DFT results

compound; system; functional; remark; Al solution energy referenced to α-Al2O3 and m-HfO2 [eV per Al]
unsupported 6-cation-layer (111) slab cleaved from ferroelectric o-HfO2 (Pca21); P along c, 1 × (+OH⁻ positive face, +H⁺ negative face), 2 Al-for-Hf substitution and 1 V_O per 45 Å² surface cell, dopants in the first cation layer at the P-head face; one-shot HSE06 on r2SCAN+rVV10 orbitals and geometries; "not checked against measurements; includes a lasting rearrangement of the host"; 0.344